Simulation summary

We ran transition-state theory on HSE06-D3(BJ)//r2SCAN+rVV10 on the etch step (*Si)2GeF2 + HF(g) → (*Si)GeF3 + *SiH (HF breaking the Ge-Si back bond; once the site has reacted with 1 F2; Ge in place of the reacting Si atom) on (2×1)-reconstructed Si(100) carrying one F on every dimer atom (1.18 nm² cell) (remark: r2SCAN+rVV10 missed its lab check on barriers) and found that its base-10 logarithm of the forward rate per unoccupied site in s⁻¹, from the gas at 1 Torr, 25 °C is -23.5, its base-10 logarithm of the forward rate per unoccupied site in s⁻¹, from the gas at 1 Torr, 250 °C is -12.2, its base-10 logarithm of the forward rate per unoccupied site in s⁻¹, from the gas at 1 Torr, 600 °C is -6.1, its log10(k/s⁻¹) from the adsorbed state at 25 °C is -17.8 and its log10(k/s⁻¹) from the adsorbed state at 250 °C is -4.9. We ran transition-state theory on HSE06-D3(BJ)//r2SCAN+rVV10 on the reaction O-Hf(OiPr)3* + H2O → O-Hf(OH)(OiPr)2* + iPrOH (co-reactant's ligand exchange; following O-H* + Hf(OiPr)4 → O-Hf(OiPr)3* + iPrOH; the grafted Hf is bonded to one O and one OH of the surface) on OH-terminated α-cristobalite SiO2(101), 4.9 single SiOH/nm² (1.63 nm² cell) (remark: r2SCAN+rVV10 missed its lab check on barriers; the products lie above the transition state; the reference surface relaxed to a lower form) and found that its log10 of the rate in s⁻¹ per unoccupied site for gas-phase reactant at 1 Torr crossing the barrier at 300 °C is 4.8, its log10 of the rate in s⁻¹ per unoccupied site for gas-phase reactant at 1 Torr crossing the barrier at 400 °C is 4.4, its log10(k/s⁻¹) from the adsorbed state at 100 °C is 7.8, its log10(k/s⁻¹) from the adsorbed state at 200 °C is 8.8, its log10(k/s⁻¹) from the adsorbed state at 300 °C is 9.4 and its log10(k/s⁻¹) from the adsorbed state at 400 °C is 9.9. When the reaction C2H2(g) → C2H2* (addition to dangling bonds; one C atom bonds to the bare site) at a bare Si atom at a step's edge on otherwise hydrogen-covered (000-1) face of 4H-SiC with bilayer steps (a neighbouring Si bears H, 2.62 nm² cell) is calculated with transition-state theory on r2SCAN+rVV10 (remark: this method missed its lab check on barriers; a lower path may exist), the log10 of the rate in s⁻¹ per unoccupied site for gas-phase reactant at 1 Torr crossing the barrier at 1100 °C is 4.4, the log10 of the rate in s⁻¹ per unoccupied site for gas-phase reactant at 1 Torr crossing the barrier at 1350 °C is 4.4 and the log10 of the rate in s⁻¹ per unoccupied site for gas-phase reactant at 1 Torr crossing the barrier at 1600 °C is 4.4. When the etch step (*Ge)3GeF + HF(g) → (*Ge)2GeF2 + *GeH (HF breaking the Ge-Ge back bond) on Ge(111):H (1 H per top Ge) (1.25 nm² cell) is calculated with transition-state theory on RPBE//r2SCAN+rVV10 (remark: r2SCAN+rVV10 missed its lab check on barriers), the log10 of the forward rate per vacant site (s⁻¹) from the gas at a reactant partial pressure of 1 Torr and 25 °C is -28.5, the log10 of the forward rate per vacant site (s⁻¹) from the gas at a reactant partial pressure of 1 Torr and 250 °C is -15.0, the log10 of the forward rate per vacant site (s⁻¹) from the gas at a reactant partial pressure of 1 Torr and 600 °C is -7.7 and the log10(k/s⁻¹) for barrier crossing from the adsorbed state at 25 °C is -21.2. We ran transition-state theory on RPBE//r2SCAN+rVV10 on the reaction SiH2Cl2(g) → SiH2Cl* + Cl* (dissociative adsorption) at the two atoms of one dimer (bare Si and bare Si) on H-terminated Si0.75Ge0.25(001)-(2×1) apart from the reaction site (2.41 nm² cell) (remark: r2SCAN+rVV10 missed its lab check on barriers; one random arrangement of the alloy) and found that its log10 of the rate in s⁻¹ per unoccupied site for gas-phase reactant at 1 Torr crossing the barrier at 400 °C is -0.9, its log10 of the rate in s⁻¹ per unoccupied site for gas-phase reactant at 1 Torr crossing the barrier at 600 °C is -0.3, its log10 of the rate in s⁻¹ per unoccupied site for gas-phase reactant at 1 Torr crossing the barrier at 800 °C is 0.1 and its log10 of the rate in s⁻¹ per unoccupied site for gas-phase reactant at 1 Torr crossing the barrier at 1000 °C is 0.4. We ran transition-state theory on rev-vdW-DF2//r2SCAN+rVV10 on the reaction SiH2Cl2(g) → SiHCl2* + H* (dissociative adsorption) at the two atoms of one dimer (bare Si and bare Si) on clean Si(001)-(2×1) with a subsurface Ga atom under the reaction site (2.36 nm² cell) (remark: r2SCAN+rVV10 missed its lab check on barriers) and found that its log10 of the rate in s⁻¹ per unoccupied site for gas-phase reactant at 1 Torr crossing the barrier at 400 °C is 1.5, its log10 of the rate in s⁻¹ per unoccupied site for gas-phase reactant at 1 Torr crossing the barrier at 600 °C is 1.5, its log10 of the rate in s⁻¹ per unoccupied site for gas-phase reactant at 1 Torr crossing the barrier at 800 °C is 1.5, its log10 of the rate in s⁻¹ per unoccupied site for gas-phase reactant at 1 Torr crossing the barrier at 1000 °C is 1.6, its log10(k/s⁻¹) from the adsorbed state at 400 °C is 10.7 and its log10(k/s⁻¹) from the adsorbed state at 600 °C is 11.0. We ran transition-state theory on r2SCAN+rVV10 on the etch step Cl2(g) → Cl (held as an anion, near the surface but with no covalent bond to it) + Cl (on the site's own Si and its neighbour Ge), with the surface's Si-Ge parted (the first reaction of Cl2 near the Si-Si back bond of (*Ge)(*GeCl)(*Si)SiCl) on Si0.5Ge0.5(100)-(2×1), with one Cl on each dimer atom (1.22 nm² cell) (remark: this method missed its lab check on barriers; another bond may react more easily; one random arrangement of the alloy) and found that its base-10 logarithm of the forward rate per unoccupied site in s⁻¹, from the gas at 1 Torr, 25 °C is -3.8, its base-10 logarithm of the forward rate per unoccupied site in s⁻¹, from the gas at 1 Torr, 250 °C is -1.1, its base-10 logarithm of the forward rate per unoccupied site in s⁻¹, from the gas at 1 Torr, 600 °C is 0.5, its log10(k/s⁻¹) from the adsorbed state at 25 °C is 2.9 and its log10(k/s⁻¹) from the adsorbed state at 250 °C is 6.7. We ran transition-state theory on ωB97M-V//r2SCAN+rVV10 on the etch step *Zn + *OH + HF(g) → *Zn-F + H2O(g) (HF turning OH into H2O, with its F going to Zn; once the site has reacted with 1 HF) on bare amorphous InGaZnO4 (1.16 nm² cell) (remark: not checked against measurements; a barrierless path may exist; one patch of a glass that a learned potential made; the products lie above the transition state; the saddle may be that of another motion) and found that its base-10 logarithm of the forward rate per unoccupied site in s⁻¹, from the gas at 1 Torr, 25 °C is 1.0, its base-10 logarithm of the forward rate per unoccupied site in s⁻¹, from the gas at 1 Torr, 250 °C is 1.6, its base-10 logarithm of the forward rate per unoccupied site in s⁻¹, from the gas at 1 Torr, 600 °C is 1.9, its log10 k (k in s⁻¹) at 25 °C, starting from an intermediate is 7.7 and its log10 k (k in s⁻¹) at 250 °C, starting from an intermediate is 9.7. We ran transition-state theory on RPBE//r2SCAN+rVV10 on the etch step (*N)2(*NH)TiF + H2O(g) → (*N)2TiF(OH)···*NH2 (H2O adding across the Ti-N back bond (to *NH); Ti in place of the reacting Si atom) on β-Si3N4(0001) slab capped with 6.0 NH2/nm² and 6.0 NH/nm² (1.50 nm² cell) (remark: r2SCAN+rVV10 missed its lab check on barriers) and found that its log10 of the forward rate per vacant site (s⁻¹) from the gas at a reactant partial pressure of 1 Torr and 25 °C is -13.5, its log10 of the forward rate per vacant site (s⁻¹) from the gas at a reactant partial pressure of 1 Torr and 250 °C is -7.0, its log10 of the forward rate per vacant site (s⁻¹) from the gas at a reactant partial pressure of 1 Torr and 600 °C is -3.5, its log10(k/s⁻¹) for barrier crossing from the adsorbed state at 25 °C is -6.9 and its log10(k/s⁻¹) for barrier crossing from the adsorbed state at 250 °C is 0.9. We ran transition-state theory on rev-vdW-DF2//r2SCAN+rVV10 on the etch step HF(g) → F (on 1 Ag) + H (on 3 Ag) (HF breaking its H-F bond) on clean Ag(111) (1.15 nm² cell) (remark: not checked against measurements) and found that its base-10 logarithm of the forward rate per unoccupied site in s⁻¹, from the gas at 1 Torr, 25 °C is -12.4, its base-10 logarithm of the forward rate per unoccupied site in s⁻¹, from the gas at 1 Torr, 250 °C is -5.5, its base-10 logarithm of the forward rate per unoccupied site in s⁻¹, from the gas at 1 Torr, 600 °C is -1.7 and its log10(k/s⁻¹) from the adsorbed state at 25 °C is -6.4. We ran transition-state theory on rev-vdW-DF2//r2SCAN+rVV10 on the reaction H2(g) + CH3* → H* + CH4(g) (exchange with a surface group; the molecule's H atom bonds to the surface group's C atom, and the rest of the molecule stays on the surface) at a surface Ga atom on otherwise clean GaAs(001)-c(4×4)α (a neighbouring As bears H, the dimer is the middle one of its block, 1.28 nm² cell) (remark: not checked against measurements) and found that its log10 of the rate in s⁻¹ per unoccupied site for gas-phase reactant at 1 Torr crossing the barrier at 400 °C is -9.1, its log10 of the rate in s⁻¹ per unoccupied site for gas-phase reactant at 1 Torr crossing the barrier at 550 °C is -6.6 and its log10 of the rate in s⁻¹ per unoccupied site for gas-phase reactant at 1 Torr crossing the barrier at 700 °C is -4.9. We ran transition-state theory on HSE06-D3(BJ)//r2SCAN+rVV10 on the etch step *AlF + *NH + HF(g) → *AlF-F + *NH-H (HF splitting its H-F bond over AlF and NH) on AlN(10-10) with all outermost Al and N atoms singly capped by F and H respectively (0.93 nm² cell) (remark: not checked against measurements) and found that its log10 of the forward rate per vacant site (s⁻¹) from the gas at a reactant partial pressure of 1 Torr and 25 °C is -20.1, its log10 of the forward rate per vacant site (s⁻¹) from the gas at a reactant partial pressure of 1 Torr and 250 °C is -10.5, its log10 of the forward rate per vacant site (s⁻¹) from the gas at a reactant partial pressure of 1 Torr and 600 °C is -5.4, its log10(k/s⁻¹) for barrier crossing from the adsorbed state at 25 °C is -17.7, its log10(k/s⁻¹) for barrier crossing from the adsorbed state at 250 °C is -5.1 and its log10(k/s⁻¹) for barrier crossing from the adsorbed state at 600 °C is 1.5.